Calculated properties

According to HSE, MnMo₂S₄ in C2/m has a calculated least direct gap of 1.03 eV and a calculated band gap with spin-orbit coupling of 1.02 eV. According to r2SCAN+rVV10, Li₂BaAu in R3m has an energy of formation of -0.4 eV per atom. At the r²SCAN level, CsScO2 in Fd-3m shows a volume of 23 Å³ per atom. At the r²SCAN level, TiGeO4 in Cmmm shows a volume of 10 Å³ per atom. At the r²SCAN level, TiSn(BO₃)₂ in R3 shows a calculated band gap of 2.5 eV. According to r²SCAN, the (0001) surface of MgTi3Co4 in R-3m (remark: on the Co side of (0001), with the saddle 0.66 eV below the gas) has a barrier to splitting gaseous NH3 in r2SCAN of 0.00 eV. According to r2SCAN+rVV10, rock-salt RbBr in Fm3̄m has a shear modulus of 7 GPa and a Young's modulus of 19 GPa. Experiment gives it a shear modulus of 6.5 GPa (polycrystal, 298 K) and a Young's modulus of 16.71 GPa (NaCl structure, polycrystal, 298 K, Voigt-Reuss-Hill average of single-crystal constants, from single-crystal elastic constants). According to r²SCAN, La₃Mg₇In₄ in Immm has a volume of 27 Å³ per atom. At the GGA-PBEsol level, the (110) surface of Ba₃LaIn₄ in P4/mmm shows a work function of 3.0 eV. At the r²SCAN level, Sc₂TeSe in R3̄m shows a net moment of 0.0 μB per atom. According to r²SCAN, Nd₂NCl₂F in Ibam has a volume of 19 Å³ per atom. According to r²SCAN, rock-salt YSe in Fm3̄m has a calculated band gap of 0.0 eV. When it is measured, the band gap is 0 eV (a metal, no gap). At the r²SCAN level, the (100) surface of In₃S₄ in I4̄3m (remark: on (100), O next to In, H to S) shows a barrier to splitting adsorbed H2O in r2SCAN of 0.88 eV, a barrier to splitting gaseous H2O in r2SCAN of 0.34 eV, an energy of H2O's fragments side by side in r2SCAN of 0.28 eV and a transition-state energy for splitting H2O in r2SCAN of 0.341 eV. At the r²SCAN level, the (101) surface of ScNiSi in Pnma (remark: on (101), S next to Ni and Sc, H to Ni) shows an energy of H2S's fragments side by side in r2SCAN of -1.95 eV. At the r²SCAN level, the (101) surface of Ca8Ta11AsO38 in P2 shows a surface energy of 1.0 J/m². At the r2SCAN+rVV10 level, HfTiN₂ in P4/mmm shows a density of 9.96 g/cm³, an energy above competing phases of 48 meV/atom, a cohesive energy of 7.27 eV/atom and a states at Fermi level of 0.39 per eV per atom.